DFT results

At the optB88-vdW level, c-boron nitride (+2.4% uniaxial strain along [001], other dimensions held) shows an E_strain of 7.904 meV atom⁻¹ and a σ_uniaxial (tensile > 0) of 18.36 GPa.
According to PET-OMat-S+D3(BJ) (machine-learned potential), sphalerite zinc telluride (+4.5% shear strain between [001] and [110]) has an E_strain of 5.055 meV atom⁻¹ and a shear stress τ of 1.328 GPa.
At the PET-OMAD-S (machine-learned potential) level, Cs2ZrCl6 (cesium zirconium chloride) (P-3m1) (+0.5% uniaxial strain along [1-100]) shows an E_strain of 0.056 meV atom⁻¹ and a σ_uniaxial (tensile > 0) of 0.119 GPa.
At the GFN1-xTB (tight binding) level, CuAu-ordered In0.5Ga0.5P (P-4m2) (-0.5% uniaxial strain along [001]) shows an E_strain of 0.115 meV atom⁻¹ and a σ_uniaxial (tensile > 0) of -0.310 GPa.
According to DFT-r2SCAN, Cu3PS4 (Pmn21) (-1.5% biaxial strain in the (010) plane, other dimensions held) has an E_strain of 5.196 meV atom⁻¹ and an average in-plane stress (tensile positive) of -3.351 GPa.
According to r²SCAN+D4, ordered Ga0.5Al0.5As0.5Sb0.5 (P3m1) (-3.6% biaxial strain in the (0001) plane) has an E_strain of 34.36 meV atom⁻¹ and an average in-plane stress (tensile positive) of -6.358 GPa.
According to r²SCAN+D4, GaS (R3m) (-1.5% biaxial strain in the (0001) plane) has an E_strain of 4.885 meV atom⁻¹ and an average in-plane stress (tensile positive) of -2.482 GPa.
According to Tersoff (force field), ZnO (F-43m) (+1.6% biaxial strain in the (110) plane, other dimensions held) has an E_strain of 6.090 meV atom⁻¹ and an average in-plane stress (tensile positive) of 5.054 GPa.
According to optB88-vdW, CaMg5As4 (P-3m1) (-4.5% biaxial strain in the (10-10) plane, other dimensions held) has an E_strain of 39.17 meV atom⁻¹ and an average in-plane stress (tensile positive) of -6.845 GPa.
At the MACE-MPA-0 (machine-learned potential) level, CrCuTe4 (P2/m) (-3% biaxial strain in the (100) plane) shows an E_strain of 9.162 meV atom⁻¹ and an average in-plane stress (tensile positive) of -1.812 GPa.
At the DFT-r2SCAN level, Zr2TiPt3GeSi2 (Imm2) (+1.5% shear strain between [010] and [001]) shows an E_strain of 1.077 meV atom⁻¹ and a shear stress τ of 1.245 GPa.
At the r²SCAN+D3(BJ) level, ZrSe3 (zirconium triselenide) (P2_1/m) (-2% uniaxial strain along [010]) shows an E_strain of 3.908 meV atom⁻¹ and a σ_uniaxial (tensile > 0) of -2.648 GPa.